At the r²SCAN+rVV10 level, a film of titanium monoselenide (101̄0) (P6₃/mmc) on MgAg(110) (Pm3̄m) shows a work of separation W_sep of 1.03 J m-2, a shortest nearest-neighbor distance across the interface of 2.53 angstrom and an interfacial contact potential of -0.00103 eV.

At the r²SCAN+rVV10 level, Cu(111) on Ta2O5(111) (B-type pentoxide structure) (remark: this method failed a lab check: a work of adhesion's change between two substrates) shows a work of separation W_sep of 0.900 J m-2, a work of adhesion Wad (at most 2γ_metal) of 0.900 J m-2 and an equilibrium wetting angle θeq of 121 deg.